Calculated properties

hybrid DFT (HSE06) run on C4H7BrINS2 (Cc) finished: calculated direct band gap = 3.658 eV, directionally averaged hole effective mass (harmonic mean) = 6.782 mₑ